With r²SCAN, we obtain for an In atom (bonded to 4 O; 3.19 Å from the defect) at an O vacancy (charge 0; the missing O was bonded to 1 In and 1 Ga; nearest metals In at 1.6 Å, Ga at 1.6 Å, In at 3.2 Å, Zn at 3.6 Å and Ga at 3.8 Å) in low-density amorphous InGaZnO4 (4.75 g/cm³) (remark: not checked against measurements; a learned potential made the glass; with the core hole its sign may differ) an initial-state indium 1s core-electron binding energy minus its mean value in the film without defects of 0.16 eV and an In 1s BE shift (initial state only, same atom, defective minus pristine) of -0.01 eV.